Simulation summary

Calculations on YPd2Sb2 (space group P4/nmm) with DFT-PBE yield an electronic DOS in a window of about ±0.2 eV centered on the Fermi energy of 0.509 states/eV per atom.

Calculations on Sr2FeBiO6 (space group P4/mmm) with DFT-r2SCAN yield an electronic DOS in a window of about ±0.2 eV centered on the Fermi energy of 0.102 states/eV per atom, a degree of spin polarisation around EF of 50.59 % and a maximum site-projected spin moment of 3.903 μB.

Calculations on HfTa3C2P2 (space group P3m1) with r2SCAN+rVV10 yield an electronic DOS in a window of about ±0.2 eV centered on the Fermi energy of 0.588 states/eV per atom.

With DFT-PBEsol, we obtain for CrMoN2 (space group P-3m1) (remark: doubtful) an electronic DOS in a window of about ±0.2 eV centered on the Fermi energy of 0.679 states/eV per atom and an average band velocity magnitude at EF of 4.368 10⁵ m/s.

Calculations on HfW2N3 (space group P-3m1) (at 16 GPa) with DFT-PBE yield an electronic DOS in a window of about ±0.2 eV centered on the Fermi energy of 0.395 states/eV per atom.

Calculations on LiZn3B (space group P6/mmm) (at 3 GPa) with DFT-PBE (remark: doubtful) yield an electronic DOS in a window of about ±0.2 eV centered on the Fermi energy of 0.240 states/eV per atom.

With PBE+SOC, we obtain for LuCu2Si2 (space group I4/mmm) an electronic DOS in a window of about ±0.2 eV centered on the Fermi energy of 0.199 states/eV per atom.

Calculations on TiMoSe2Te2 (space group P-6m2) (+1.6% (0001) biaxial strain) with DFT (LDA) yield an electronic DOS in a window of about ±0.2 eV centered on the Fermi energy of 0.434 states/eV per atom.